Calculated properties

1. BaP2V2 (I4/mmm, tetragonal), P-site As (As_P), 1 in 10: r2SCAN lattice constant a 3.822 Å, lattice constant c 13.62 Å, mean distance from the doped site to its 4 nearest neighbours 2.485 Å, change in volume per atom 0.764 %
2. AgPd2Se4 (Fd-3m, cubic): r2SCAN lattice constant a 10.75 Å
3. AuCa2Sr (P4mm, tetragonal): r2SCAN lattice constant a 3.799 Å, lattice constant c 9.708 Å, density 4.323 g/cm³, mean distance to the nearest neighbour 3.337 Å, shortest distance between two atoms 3.126 Å
4. Ge3Pt2W (Pmc21, orthorhombic): r2SCAN lattice constant a 3.627 Å, lattice constant b 9.375 Å, lattice constant c 5.625 Å